First-principles data

* bare Rh(111), C atom (in C4CrO4; bonded to O and Cr, and to 2 Rh of the surface) of reacted Cr(CO)6 (split into C4CrO4 (on Rh) and 2 × CO (on Rh)), coverage 1.01 per nm²: r2SCAN ΔSCF on r2SCAN+rVV10 geometries (remark: not checked against measurements; other products may be lower) C 1s BE shift (adsorbate-free surface WF added, ref. C bound to O and Cr in Cr(CO)6 gas) -3.28 eV, initial-state part of the C 1s shift (relative to C bonded to O and Cr in gaseous Cr(CO)6, after adding the adsorbate-free surface's work function) -0.07 eV, final-state (screening) part of the C 1s shift (relative to C bonded to O and Cr in gaseous Cr(CO)6, after adding the adsorbate-free surface's work function) -3.21 eV
* amorphous In-Ga mixed oxide with a molar In-to-Ga ratio of 2:1, O atom (bonded to 3 In and 1 Ga; 2.90 Å from the defect) at interstitial H (charge -1; as H on metal; nearest metals In at 1.9 Å, In at 1.9 Å, Ga at 2.3 Å, In at 3.2 Å and Ga at 3.3 Å): LAK on r2SCAN geometries (remark: such values missed their lab check; a learned potential made the glass; usually not the lowest form at this charge) electric quadrupole coupling constant C_Q of the O-17 nucleus 1.81 MHz